DFT results

DFT (r2SCAN) gives Sc5Cu2Ga5 (space group C2/m) an unscreened Drude plasma energy of 3.08 eV, a smallest eigenvalue of the unscreened plasma frequency tensor of 2.77 eV, a ħω of the lowest plasmon of 14.32 eV, a percentage of solar radiation absorbed by an opaque slab of 45 %, a light transmittance τ_v of a 10 nm layer of 22 % and a hyperbolic bandwidth of 0.00 eV.
DFT (r2SCAN) predicts that Sr2IrPtIn4 (space group Amm2) has an unscreened Drude plasma energy of 3.95 eV, a smallest eigenvalue of the unscreened plasma frequency tensor of 3.01 eV, a ħω of the lowest plasmon of 11.78 eV, a quasi-static Q_LSPR (−ε_1/ε_2) at 633 nm of 0.23, a percentage of solar radiation absorbed by an opaque slab of 43 % and a light transmittance τ_v of a 10 nm layer of 33 %.
DFT (r2SCAN) predicts that CaAg7Zn5 (space group Imm2) has an unscreened Drude plasma energy of 6.14 eV, a smallest eigenvalue of the unscreened plasma frequency tensor of 5.94 eV, a ħω of the lowest plasmon of 7.80 eV, a quasi-static Q_LSPR (−ε_1/ε_2) at 633 nm of 1.7, a percentage of solar radiation absorbed by an opaque slab of 19 % and a light transmittance τ_v of a 10 nm layer of 30 %.
DFT (r2SCAN) gives Hf3Ru4Ge (space group Pmmm) an unscreened Drude plasma energy of 1.78 eV, a smallest eigenvalue of the unscreened plasma frequency tensor of 1.53 eV, a ħω of the lowest plasmon of 16.22 eV, a percentage of solar radiation absorbed by an opaque slab of 49 %, a light transmittance τ_v of a 10 nm layer of 22 % and a hyperbolic bandwidth of 0.00 eV.
DFT (r2SCAN) gives Fe3ZnAl4 (space group P4/mmm) an unscreened Drude plasma energy of 3.58 eV, a smallest eigenvalue of the unscreened plasma frequency tensor of 3.52 eV, a ħω of the lowest plasmon of 17.36 eV, a percentage of solar radiation absorbed by an opaque slab of 45 %, a light transmittance τ_v of a 10 nm layer of 19 % and a hyperbolic bandwidth of 0.00 eV.
DFT (r2SCAN) predicts that Y3Mg3Ag2 (space group P-62m) has an unscreened Drude plasma energy of 3.71 eV, a smallest eigenvalue of the unscreened plasma frequency tensor of 3.41 eV, a ħω of the lowest plasmon of 11.27 eV, a quasi-static Q_LSPR (−ε_1/ε_2) at 633 nm of 0.49, a percentage of solar radiation absorbed by an opaque slab of 34 % and a light transmittance τ_v of a 10 nm layer of 37 %.
DFT (r2SCAN) predicts that Hf2CBi (space group P63/mmc) has an unscreened Drude plasma energy of 5.71 eV, a smallest eigenvalue of the unscreened plasma frequency tensor of 3.52 eV, a ħω of the lowest plasmon of 18.63 eV, a quasi-static Q_LSPR (−ε_1/ε_2) at 633 nm of 0.22, a percentage of solar radiation absorbed by an opaque slab of 40 % and a light transmittance τ_v of a 10 nm layer of 30 %.
DFT (r2SCAN) predicts that V6RuIr (space group Amm2) has an unscreened Drude plasma energy of 4.70 eV, a smallest eigenvalue of the unscreened plasma frequency tensor of 4.39 eV, a ħω of the lowest plasmon of 11.12 eV, a quasi-static Q_LSPR (−ε_1/ε_2) at 633 nm of 0.07, a percentage of solar radiation absorbed by an opaque slab of 35 % and a light transmittance τ_v of a 10 nm layer of 14 %.
DFT (r2SCAN) predicts that Ti4Nb3Bi (space group P4/mmm) has an unscreened Drude plasma energy of 2.59 eV, a smallest eigenvalue of the unscreened plasma frequency tensor of 2.48 eV, a ħω of the lowest plasmon of 18.59 eV, a quasi-static Q_LSPR (−ε_1/ε_2) at 633 nm of 0.06, a percentage of solar radiation absorbed by an opaque slab of 40 % and a light transmittance τ_v of a 10 nm layer of 21 %.
DFT (r2SCAN) predicts that La5NiAg4 (space group P4/mmm) has an unscreened Drude plasma energy of 4.38 eV, a smallest eigenvalue of the unscreened plasma frequency tensor of 3.91 eV, a ħω of the lowest plasmon of 10.77 eV, a quasi-static Q_LSPR (−ε_1/ε_2) at 633 nm of 0.19, a percentage of solar radiation absorbed by an opaque slab of 41 % and a light transmittance τ_v of a 10 nm layer of 32 %.
DFT (r2SCAN) predicts that WCrFeAl (space group F-43m) has an unscreened Drude plasma energy of 2.46 eV, a ħω of the lowest plasmon of 22.33 eV, a percentage of solar radiation absorbed by an opaque slab of 44 %, a light transmittance τ_v of a 10 nm layer of 14 % and a mean imaginary dielectric constant ε₂ due to interband transitions at wavelengths of 800 to 2500 nm of 32.
DFT (r2SCAN) predicts that Ba4Mg6F19 (space group I23) has an unscreened Drude plasma energy of 1.56 eV, a ħω of the lowest plasmon of 1.19 eV, a width of the transparency window above the plasmon of 8.66 eV, a percentage of solar radiation absorbed by an opaque slab of 86 %, a light transmittance τ_v of a 10 nm layer of 93 % and a mean imaginary dielectric constant ε₂ due to interband transitions at wavelengths of 800 to 2500 nm of 1.5.
DFT (r2SCAN) predicts that Y3Mg3Cu2Ga (space group P-62m) has an unscreened Drude plasma energy of 3.50 eV, a smallest eigenvalue of the unscreened plasma frequency tensor of 2.66 eV, a ħω of the lowest plasmon of 12.49 eV, a quasi-static Q_LSPR (−ε_1/ε_2) at 633 nm of 0.31, a percentage of solar radiation absorbed by an opaque slab of 37 % and a light transmittance τ_v of a 10 nm layer of 25 %.
DFT (r2SCAN) predicts that Ba2CaAu3Sn4 (space group P-4m2) has an unscreened Drude plasma energy of 3.30 eV, a smallest eigenvalue of the unscreened plasma frequency tensor of 2.08 eV, a ħω of the lowest plasmon of 11.16 eV, a quasi-static Q_LSPR (−ε_1/ε_2) at 633 nm of 0.08, a percentage of solar radiation absorbed by an opaque slab of 45 % and a light transmittance τ_v of a 10 nm layer of 31 %.
r²SCAN+rVV10 predicts that Sr3Pd4Bi2 (space group C2/m) has an unscreened Drude plasma energy of 2.94 eV, a smallest eigenvalue of the unscreened plasma frequency tensor of 0.41 eV, a ħω of the lowest plasmon of 10.53 eV, a quasi-static Q_LSPR (−ε_1/ε_2) at 633 nm of 0.09, a percentage of solar radiation absorbed by an opaque slab of 49 % and a light transmittance τ_v of a 10 nm layer of 35 %.
DFT (r2SCAN) gives ScMg4Pt5 (space group P4/mmm) an unscreened Drude plasma energy of 6.26 eV, a smallest eigenvalue of the unscreened plasma frequency tensor of 4.93 eV, a ħω of the lowest plasmon of 14.43 eV, a quasi-static Q_LSPR (−ε_1/ε_2) at 633 nm of 0.79, a percentage of solar radiation absorbed by an opaque slab of 29 % and a light transmittance τ_v of a 10 nm layer of 30 %.